With ωB97M-V//ωB97X-D3(BJ), we obtain for the gas-phase dissociation MoClBr3⁺ → MoClBr2 + Br⁺ (remark: not checked against measurements) a ΔE_diss(0 K) of 5.65 eV.
With ωB97M-V//ωB97X-D3(BJ), we obtain for the gas-phase dissociation i-C4H10⁺ → tBu⁺ + H (parent molecule: isobutane) (remark: not checked against measurements) a ΔE_diss(0 K) of 0.43 eV.
Calculations on the HfF₃⁺ + NH₃ dissociation channel of isolated HfF₃(NH₃)⁺ with ωB97M-V//ωB97X-D3(BJ) (remark: not checked against measurements) yield a ΔE_diss(0 K) of 3.10 eV.
With ωB97M-V//ωB97X-D3(BJ), we obtain for the gas-phase Br-loss channel [GeBr₂I₂]⁺ → [GeBrI₂]⁺ + Br (remark: not checked against measurements) a ΔE_diss(0 K) of 1.27 eV.
Calculations on B(AsH₃)⁺(g) → B(g) + AsH₃⁺(g) with ωB97M-V//ωB97X-D3(BJ) (remark: not checked against measurements) yield a ΔE_diss(0 K) of 3.27 eV.
Calculations on the gas-phase dissociation Mo(NtBu)2(NH2)⁺ → Mo(NtBu)(NH2) + NtBu⁺ (rearranged) with ωB97M-V//ωB97X-D3(BJ) (remark: not checked against measurements) yield a ΔE_diss(0 K) of 3.93 eV.
Calculations on the gas-phase fragmentation reaction [GeF(NH₂)]⁺ → [NH₂]⁺ + GeF with ωB97M-V//ωB97X-D3(BJ) (remark: not checked against measurements) yield a ΔE_diss(0 K) of 5.35 eV.
With ωB97M-V//ωB97X-D3(BJ), we obtain for loss of I⁺ from gas-phase HfI₂⁺ leaving neutral HfI (remark: not checked against measurements; includes a large, rough spin-orbit shift) a ΔE_diss(0 K) of 6.62 eV.
With ωB97M-V//ωB97X-D3(BJ), we obtain for anion dissociation (PO₂F⁻ → PO₂ + F⁻, gas phase) (remark: not checked against measurements) a ΔE_diss(0 K) of 3.72 eV.
Calculations on the gas-phase dissociation SiH(NCO)⁺ → Si(NCO)⁺ + H with ωB97M-V//ωB97X-D3(BJ) (remark: not checked against measurements) yield a ΔE_diss(0 K) of 1.06 eV.
With ωB97M-V//ωB97X-D3(BJ), we obtain for the gas-phase dissociation AlF3(C2H4)⁺ (in loosely held pieces) → AlF2(C2H4)⁺ + F (remark: not checked against measurements) a ΔE_diss(0 K) of 3.06 eV.
With ωB97M-V//ωB97X-D3(BJ), we obtain for the gas-phase dissociation SiMe2(NC4H8)⁺ → SiMe(NC4H8) + CH3⁺ (ligand: pyrrolidino) (remark: not checked against measurements) a ΔE_diss(0 K) of 6.51 eV.
Calculations on the gas-phase dissociation NiMe2⁺ → NiMe⁺ + CH3 with ωB97M-V//ωB97X-D3(BJ) (remark: not checked against measurements) yield a ΔE_diss(0 K) of 2.20 eV.
With ωB97M-V//ωB97X-D3(BJ), we obtain for the gas-phase dissociation Si(nBu)F3⁺ → Si(nBu)F2 + F⁺ (remark: not checked against measurements) a ΔE_diss(0 K) of 14.24 eV.
Calculations on the gas-phase dissociation AlH3(OMe2)⁻ (in loosely held pieces) → AlH2(OMe2)⁻ (as loosely held pieces) + H with ωB97M-V//ωB97X-D3(BJ) (remark: not checked against measurements; the ion is at best metastable; a dipole-bound anion wouldn't show in this basis) yield a ΔE_diss(0 K) of 2.75 eV.
Calculations on the gas-phase dissociation RhF(CO)3⁻ → RhF(CO)2⁻ + CO with ωB97M-V//ωB97X-D3(BJ) (remark: not checked against measurements) yield a ΔE_diss(0 K) of 0.51 eV.
Calculations on loss of Cl⁺ from gas-phase HfCl₂(NH₃)⁺ leaving neutral HfCl(NH₃) with ωB97M-V//ωB97X-D3(BJ) (remark: not checked against measurements) yield a ΔE_diss(0 K) of 12.10 eV.
With ωB97M-V//ωB97X-D3(BJ), we obtain for the gas-phase dissociation IrMe⁻ → Ir + CH3⁻ (remark: not checked against measurements) a ΔE_diss(0 K) of 3.77 eV.
With ωB97M-V//ωB97X-D3(BJ), we obtain for the gas-phase dissociation Cr(acac)2⁺ → Cr(acac)⁺ + acac (acac: acetylacetonato) (remark: not checked against measurements) a ΔE_diss(0 K) of 4.35 eV.
Calculations on POCl₂⁻(g) → PCl₂⁻(g) + O(g) with ωB97M-V//ωB97X-D3(BJ) (remark: not checked against measurements) yield a ΔE_diss(0 K) of 6.88 eV.
With ωB97M-V//ωB97X-D3(BJ), we obtain for the gas-phase dissociation AlMe2Ph⁺ → AlMePh⁺ + CH3 (remark: not checked against measurements) a ΔE_diss(0 K) of 1.01 eV.
With ωB97M-V//ωB97X-D3(BJ), we obtain for the gas-phase fragmentation of precursor ion [Pt(CO)₂(OH₂)]⁻ (a loose complex) to product ion [Pt(CO)(OH₂)]⁻ by neutral loss of CO (remark: not checked against measurements) a ΔE_diss(0 K) of 1.63 eV.
Calculations on the gas-phase dissociation IF3⁺ → IF2⁺ + F with ωB97M-V//ωB97X-D3(BJ) (remark: not checked against measurements) yield a ΔE_diss(0 K) of 1.73 eV.
With ωB97M-V//ωB97X-D3(BJ), we obtain for the gas-phase dissociation InCl2(OPh)⁻ → InCl2 + OPh⁻ (remark: not checked against measurements) a ΔE_diss(0 K) of 2.51 eV.
With ωB97M-V//ωB97X-D3(BJ), we obtain for the gas-phase dissociation AlH3(NMe3)⁺ → AlH3⁺ + NMe3 (remark: not checked against measurements) a ΔE_diss(0 K) of 3.10 eV.
Calculations on loss of O⁺ from gas-phase YOBr⁺ leaving neutral YBr with ωB97M-V//ωB97X-D3(BJ) (remark: not checked against measurements) yield a ΔE_diss(0 K) of 11.54 eV.
Calculations on the gas-phase Cl-loss channel [CoCl₂(NH₃)]⁺ → [CoCl(NH₃)]⁺ + Cl with ωB97M-V//ωB97X-D3(BJ) (remark: not checked against measurements) yield a ΔE_diss(0 K) of 1.69 eV.
Calculations on the gas-phase dissociation Zr(allyl)Cl3⁻ → ZrCl3⁻ + allyl with ωB97M-V//ωB97X-D3(BJ) (remark: not checked against measurements; a ground state's spin is unsure) yield a ΔE_diss(0 K) of 2.97 eV.
With ωB97M-V//ωB97X-D3(BJ), we obtain for the gas-phase dissociation Ir(hfac)(CO)2⁺ → Ir(CO)2 + hfac⁺ (rearranged) (hfac: hexafluoroacetylacetonato) (remark: not checked against measurements) a ΔE_diss(0 K) of 5.87 eV.
Calculations on the gas-phase dissociation MoOCl(OtBu)⁻ → MoCl(OtBu) + O⁻ with ωB97M-V//ωB97X-D3(BJ) (remark: not checked against measurements) yield a ΔE_diss(0 K) of 6.76 eV.
Calculations on the gas-phase dissociation SnMe2I⁺ → SnMeI⁺ + CH3 with ωB97M-V//ωB97X-D3(BJ) (remark: not checked against measurements) yield a ΔE_diss(0 K) of 2.87 eV.
Calculations on the gas-phase dissociation SnMe3(NCO)⁺ → SnMe2(NCO) + CH3⁺ with ωB97M-V//ωB97X-D3(BJ) (remark: not checked against measurements) yield a ΔE_diss(0 K) of 3.51 eV.